Calculated properties

PBE predicts that simple hexagonal P has a net magnetic moment μ of 0.00 μ_B/atom.